Computed values

RuSi in Pm-3m, solute Sn atoms, chemical potentials bounded by the elemental phases or spontaneous vacancy formation, competing compounds not considered by optB86b-vdW on r²SCAN geometries (remark: not checked against measurements) → Q_int (equilibrium, Ru-rich, from the most stable site) 9.08 eV, Q_int (equilibrium, Si-rich, from the most stable site) 8.48 eV
HfN in Fm-3m, solute Os atoms, chemical potentials bounded by the elemental phases or spontaneous vacancy formation, competing compounds not considered by optB86b-vdW on r²SCAN geometries (remark: not checked against measurements) → Q_int (equilibrium, Hf-rich, from the most stable site) 6.03 eV, Q_int (equilibrium, N-rich, from the most stable site) 7.27 eV
HfC in Fm-3m, solute Cd atoms, chemical potentials bounded by the elemental phases or spontaneous vacancy formation, competing compounds not considered by PBEsol on r²SCAN geometries (remark: not checked against measurements) → Q_int (equilibrium, Hf-rich, from the most stable site) 7.62 eV, Q_int (equilibrium, C-rich, from the most stable site) 6.86 eV
Mo3Si in Pm-3n, dissolved Au, rich limits set by the pure elements or spontaneous vacancies, ignoring other compounds by optB86b-vdW on r²SCAN geometries (remark: not checked against measurements) → Q_int (equilibrium, Mo-rich, from the most stable site) 7.85 eV, Q_int (equilibrium, Si-rich, from the most stable site) 6.63 eV
MoC in P-6m2, solute Au atoms, chemical potentials bounded by the elemental phases or spontaneous vacancy formation, competing compounds not considered by r2SCAN (remark: not checked against measurements) → Q_int (equilibrium, Mo-rich, from the most stable site) 8.90 eV, Q_int (equilibrium, C-rich, from the most stable site) 9.33 eV
IrO2 in P42/mnm, solute Ti atoms, chemical potentials bounded by the elemental phases or spontaneous vacancy formation, competing compounds not considered by RPBE on r²SCAN geometries (remark: not checked against measurements; this route is in doubt) → Q_int (equilibrium, Ir-rich, from the most stable site) 4.89 eV, Q_int (equilibrium, O-rich, from the most stable site) 6.71 eV
Ta4N5 in I4/m, dissolved Y, rich limits set by the pure elements or spontaneous vacancies, ignoring other compounds by RPBE on r²SCAN geometries (remark: not checked against measurements; this route is in doubt) → Q_int (equilibrium, Ta-rich, from the most stable site) 5.33 eV, Q_int (equilibrium, N-rich, from the most stable site) 7.10 eV
Ni3Si in Pm-3m, solute W atoms, chemical potentials bounded by the elemental phases or spontaneous vacancy formation, competing compounds not considered by PBEsol on r²SCAN geometries (remark: not checked against measurements) → Q_int (equilibrium, Ni-rich, from the most stable site) 7.11 eV, Q_int (equilibrium, Si-rich, from the most stable site) 5.62 eV
MoP in P-6m2, solute Pt atoms, chemical potentials bounded by the elemental phases or spontaneous vacancy formation, competing compounds not considered by RPBE on r²SCAN geometries (remark: not checked against measurements) → Q_int (equilibrium, Mo-rich, from the most stable site) 5.53 eV, Q_int (equilibrium, P-rich, from the most stable site) 6.35 eV
Nb2N in P-31m, solute Sb atoms, chemical potentials bounded by the elemental phases or spontaneous vacancy formation, competing compounds not considered by RPBE on r²SCAN geometries (remark: not checked against measurements; a lower, disordered structure isn't counted; this route is in doubt) → Q_int (equilibrium, Nb-rich, from the most stable site) 5.03 eV, Q_int (equilibrium, N-rich, from the most stable site) 6.25 eV
IrSi in Pnma, solute Li atoms, chemical potentials bounded by the elemental phases or spontaneous vacancy formation, competing compounds not considered by optB86b-vdW on r²SCAN geometries (remark: not checked against measurements) → Q_int (equilibrium, Ir-rich, from the most stable site) 1.57 eV, Q_int (equilibrium, Si-rich, from the most stable site) 2.86 eV
W in Pm-3n, solute Mn atoms by r2SCAN (remark: this method missed its lab check) → equilibrium activation energy for diffusion by the interstitial mechanism, relative to its most stable site 5.89 eV
TiSi2 in Cmcm, solute In atoms, chemical potentials bounded by the elemental phases or spontaneous vacancy formation, competing compounds not considered by optB86b-vdW on r²SCAN geometries (remark: not checked against measurements; a lower, disordered structure isn't counted; this route is in doubt) → Q_int (equilibrium, Ti-rich, from the most stable site) 7.24 eV, Q_int (equilibrium, Si-rich, from the most stable site) 6.39 eV
Hf in P63/mmc, solute Li atoms by PBEsol on r²SCAN geometries (remark: the same calculation in r2SCAN missed its lab check) → equilibrium activation energy for diffusion by the interstitial mechanism, relative to its most stable site 2.30 eV
ZrB2 in P6/mmm, dissolved Mg, rich limits set by the pure elements or spontaneous vacancies, ignoring other compounds by RPBE on r²SCAN geometries (remark: not checked against measurements; may not be converged with the cell's size; this route is in doubt) → Q_int (equilibrium, Zr-rich, from the most stable site) 9.78 eV, Q_int (equilibrium, B-rich, from the most stable site) 12.77 eV
Mo2C in Pbcn, dissolved Sb, rich limits set by the pure elements or spontaneous vacancies, ignoring other compounds by PBEsol on r²SCAN geometries (remark: not checked against measurements) → Q_int (equilibrium, Mo-rich, from the most stable site) 4.31 eV, Q_int (equilibrium, C-rich, from the most stable site) 4.61 eV
Ni2Si in Pnma, solute Mn atoms, chemical potentials bounded by the elemental phases or spontaneous vacancy formation, competing compounds not considered by r2SCAN (remark: not checked against measurements) → Q_int (equilibrium, Ni-rich, from the most stable site) 4.89 eV, Q_int (equilibrium, Si-rich, from the most stable site) 4.67 eV
TiC in Fm-3m, dissolved Pd, rich limits set by the pure elements or spontaneous vacancies, ignoring other compounds by RPBE on r²SCAN geometries (remark: not checked against measurements) → Q_int (equilibrium, Ti-rich, from the most stable site) 5.49 eV, Q_int (equilibrium, C-rich, from the most stable site) 5.99 eV
Ta in P42/mnm, solute Fe atoms by r2SCAN (remark: this method missed its lab check) → equilibrium activation energy for diffusion by the interstitial mechanism, relative to its most stable site 3.02 eV
NiSi2 in Fm-3m, solute Zn atoms, chemical potentials bounded by the elemental phases or spontaneous vacancy formation, competing compounds not considered by optB86b-vdW on r²SCAN geometries (remark: not checked against measurements) → Q_int (equilibrium, Ni-rich, from the most stable site) 5.20 eV, Q_int (equilibrium, Si-rich, from the most stable site) 4.70 eV
Ta2N in P-31m, solute Ir atoms, chemical potentials bounded by the elemental phases or spontaneous vacancy formation, competing compounds not considered by RPBE on r²SCAN geometries (remark: not checked against measurements; a lower, disordered structure isn't counted; this route is in doubt) → Q_int (equilibrium, Ta-rich, from the most stable site) 4.91 eV, Q_int (equilibrium, N-rich, from the most stable site) 6.09 eV
Ti2N in P42/mnm, dissolved Zn, rich limits set by the pure elements or spontaneous vacancies, ignoring other compounds by optB86b-vdW on r²SCAN geometries (remark: not checked against measurements) → Q_int (equilibrium, Ti-rich, from the most stable site) 0.65 eV, Q_int (equilibrium, N-rich, from the most stable site) 2.80 eV
Ti in P63/mmc, solute Li atoms by PBEsol on r²SCAN geometries (remark: the same calculation in r2SCAN missed its lab check; this route is in doubt) → equilibrium activation energy for diffusion by the interstitial mechanism, relative to its most stable site 2.02 eV
Ta2C in P-3m1, solute Na atoms, chemical potentials bounded by the elemental phases or spontaneous vacancy formation, competing compounds not considered by optB86b-vdW on r²SCAN geometries (remark: not checked against measurements) → Q_int (equilibrium, Ta-rich, from the most stable site) 5.51 eV, Q_int (equilibrium, C-rich, from the most stable site) 6.51 eV